DFT results

* Pb3O2(SO3) [Cmc2_1]: HSE06 computed least direct gap 3.69 eV, computed band gap with spin-orbit coupling 3.46 eV, computed least direct gap with spin-orbit coupling 3.46 eV
* CsGaUO2(PO4)2 [P-1]: r²SCAN computed least direct gap 2.72 eV, computed band gap with spin-orbit coupling 2.43 eV
* Ba2LaOsO6 [Fm-3m]: HSE06 computed least direct gap 2.22 eV
* K2SrCdP2 [Pmc2_1]: r2SCAN+rVV10 computed least direct gap 1.01 eV